Simulation summary

We ran r²SCAN on Co2FeSe4 (Cm) and found that its electrons per atom (filled shells, Co 3d) is 7.7, its band centre from the Fermi level (filled shells, Co 3d) is -1.98 eV, its electrons per atom (filled shells, Fe 3d) is 6.4, its band centre from the Fermi level (filled shells, Fe 3d) is -3.80 eV, its electrons per atom (filled shells, Se 4p) is 4.5 and its band centre from the Fermi level (filled shells, Se 4p) is -3.85 eV.
We ran r²SCAN on tetragonal zirconium cobalt germanide (ZrCo2Ge2) (I4/mmm, no. 139) and found that its electrons per atom (filled shells, Ge 4p) is 3.1 and its band centre from the Fermi level (filled shells, Ge 4p) is -4.06 eV.
We ran r²SCAN on orthorhombic Ag-Ga-Al compound AgGaAl14 (Amm2, no. 38) and found that its electrons per atom (filled shells, Al 3p) is 2.1 and its band centre from the Fermi level (filled shells, Al 3p) is -4.58 eV.
We ran r²SCAN on Sc6CrO12 (R-3) and found that its electrons per atom (filled shells, Sc 3d) is 1.2, its band centre from the valence band top (filled shells, Sc 3d) is -2.50 eV, its electrons per atom (filled shells, Cr 3d) is 3.8, its band centre from the valence band top (filled shells, Cr 3d) is -4.12 eV, its electrons per atom (filled shells, O 2p) is 4.9 and its band centre from the valence band top (filled shells, O 2p) is -2.07 eV.
When hexagonal Ag-In compound Ag10In3 (P6_3/m, no. 176) is calculated with r²SCAN, the electrons per atom (filled shells, Ag 4d) is 9.8, the band centre from the Fermi level (filled shells, Ag 4d) is -5.04 eV, the electrons per atom (filled shells, In 5s) is 1.4, the band centre from the Fermi level (filled shells, In 5s) is -5.90 eV, the electrons per atom (filled shells, In 5p) is 2.6 and the band centre from the Fermi level (filled shells, In 5p) is -3.21 eV.
We ran r²SCAN+rVV10 on orthorhombic Ba-Pd-Bi compound BaPd3Bi (Imma, no. 74) and found that its electrons per atom (filled shells, Ba 5p) is 6.0, its band centre from the Fermi level (filled shells, Ba 5p) is -13.68 eV, its electrons per atom (filled shells, Pd 4d) is 9.5, its band centre from the Fermi level (filled shells, Pd 4d) is -2.71 eV, its electrons per atom (filled shells, Bi 6s) is 1.7 and its band centre from the Fermi level (filled shells, Bi 6s) is -11.62 eV.
When orthorhombic zinc molybdenum nitride (Zn3MoN4) (Pmn2_1, no. 31) is calculated with r²SCAN, the electrons per atom (filled shells, Zn 3d) is 9.9, the band centre from the valence band top (filled shells, Zn 3d) is -5.50 eV, the electrons per atom (filled shells, Mo 4d) is 3.8, the band centre from the valence band top (filled shells, Mo 4d) is -3.82 eV, the electrons per atom (filled shells, N 2p) is 4.5 and the band centre from the valence band top (filled shells, N 2p) is -2.83 eV.
When ScTa4Mn5 (P4/mmm) is calculated with r²SCAN, the electrons per atom (filled shells, Sc 3d) is 2.0, the band centre from the Fermi level (filled shells, Sc 3d) is -1.31 eV, the electrons per atom (filled shells, Ta 5d) is 4.0, the band centre from the Fermi level (filled shells, Ta 5d) is -2.85 eV, the electrons per atom (filled shells, Mn 3d) is 5.8 and the band centre from the Fermi level (filled shells, Mn 3d) is -2.27 eV.
When tetragonal La-Pd-Au-Ga compound La2PdAu3Ga4 (P-4m2, no. 115) is calculated with r²SCAN, the electrons per atom (filled shells, La 5d) is 2.1, the band centre from the Fermi level (filled shells, La 5d) is -2.50 eV, the electrons per atom (filled shells, La 4f) is 0.2, the band centre from the Fermi level (filled shells, La 4f) is -1.95 eV, the electrons per atom (filled shells, Pd 4d) is 9.3 and the band centre from the Fermi level (filled shells, Pd 4d) is -3.17 eV.
When PtV2S6 (C2/m) is calculated with r²SCAN+rVV10, the electrons per atom (filled shells, Pt 5d) is 8.2, the band centre from the Fermi level (filled shells, Pt 5d) is -4.14 eV, the electrons per atom (filled shells, V 3d) is 3.7, the band centre from the Fermi level (filled shells, V 3d) is -2.57 eV, the electrons per atom (filled shells, S 3p) is 4.4 and the band centre from the Fermi level (filled shells, S 3p) is -3.26 eV.
We ran r²SCAN on hexagonal ordered Ti5Ge1.5Si1.5 (P-62m, no. 189) and found that its electrons per atom (filled shells, Si 3p) is 3.2 and its band centre from the Fermi level (filled shells, Si 3p) is -3.07 eV.
When tetragonal Ba-Sr-Ca-Au compound Ba2SrCaAu (P4/mmm, no. 123) is calculated with r²SCAN, the electrons per atom (filled shells, Ba 5p) is 6.0, the band centre from the Fermi level (filled shells, Ba 5p) is -14.54 eV, the electrons per atom (filled shells, Au 5d) is 9.8 and the band centre from the Fermi level (filled shells, Au 5d) is -5.07 eV.